Simulation summary

Task: estimate the r2SCAN result for the Mg_Al substitutional defect at the coincidence interface between RuAl(110) and O-terminated SiO2(0001) (α-quartz) (optimal segregation site, A = 1.26 nm² per solute, coincidence lattice of 10:6 surface meshes, azimuthal rotation 0°, SiO2 strained by 1.1% and -1%) (remark: an idealized interface, with no sites tried inside the SiO2; the partner has distorted; may not be fully relaxed; the host has moments that may be an artifact; the interface was relaxed in a higher electronic state).
Answer: shortest Mg-O distance from the solute 2.01 Å, net Bader charge of the Mg solute 1.71 e and Voronoi atomic volume of segregated Mg 14.5 Å³